Simulation summary

compound  symmetry  system  experimental value  functional  remark  result
Ni8Ti  I4/mmm  -  -  DFT (PBEsol)  -  V/N 11 Å^3/atom
Mg3N3W  Cmcm  -  -  DFT (r2SCAN)  -  V/N 11 Å^3/atom
BaMgAu  P-62m  -  -  DFT (r2SCAN)  -  E_f -0.6 eV per atom
Ag3Ca4Rh  R-3m  neutral silver-site vacancy (next to 3 Ag, 8 Ca and 3 Rh), 32-atom supercell, elemental reference states  -  DFT (PBEsol)  -  ΔE_f 0.5 eV
(10-10) InRuSc surface  P-62m  film 17.5 angstroms in thickness  -  DFT-LDA  -  calculated E_gap 0.0 eV
SrScAgTe2Se  Cmc21  -  -  PET-OMat-S+D3(BJ) (machine-learned potential)  -  E_f -1.2 eV per atom
As2Ge2Te5  P-3m1  -  a = 4.084, c = 17.01 Å (trigonal)  r²SCAN+rVV10  -  lattice parameter a 4.112 Å; c lattice constant 16.89 Å
(11-20) AuBaMgZn surface  R3m  film 7.0 angstroms in thickness  -  DFT (PBEsol)  -  WF 3.2 eV
Ca6HfO8  Fm-3m  -  -  DFT-LDA  -  CBM effective mass 0.68 mₑ
FeGa2Ni  P4/mmm  zinc on the iron site, sublattice concentration 1/8  -  DFT (PBEsol)  doubtful: the cells may be in different spin or electronic states, so their differences needn't come from the stated change  substitutional energy 0.6 eV
PdNb2Te4Se2  Cm  -  -  r²SCAN+rVV10  -  E_f -0.6 eV per atom
CaO6V2  C2/m  -  -  DFT (PBEsol)  -  calculated largest spacing between adjacent energy levels near the Fermi level 2.799 eV; calculated HOMO-LUMO gap 2.799 eV